Computed values

In3Ga3S2Se4 (Cm), atomically thin sheet, 2-layer; r²SCAN+D3(BJ) (remark: doubtful); ionization potential 5.98 eV
Cu2NiSn (Cmcm), (001) surface, 6.5 Å film; PBE; mean distance to the nearest neighbour 2.606 Å; distance between the film's outermost nuclei 4.771 Å; shortest distance between two atoms 2.576 Å
α-gallium sesquioxide (0001) surface (R-3c), 9.0 Å slab; WC (remark: doubtful: it includes the strain energy of another functional's geometry); surface energy 1.07 J/m²
TiCrC2 (11-20) surface (R-3m), 7.3 Å slab; LDA (remark: doubtful); density of states within about 0.2 eV of the Fermi level 0.580 states/eV per atom
4H-metallic silver (0001) surface (P63/mmc), 7.3 Å slab; PBEsol; surface energy 1.15 J/m² [experimental value: Ag (Fm-3m): mean surface energy 1.14 J/m² (crystal-vapor)]
chalcopyrite silver gallium ditelluride; PBEsol; formation energy -0.23 eV per atom [experimental value: formation enthalpy -140.2 kJ/mol]
AgBiAsI (P3m1); PET-OMat-S (machine-learned potential); formation energy -0.12 eV per atom
Ta2PdS6 (C2/m); rev-vdW-DF2; density of states within about 0.2 eV of the Fermi level 0.132 states/eV per atom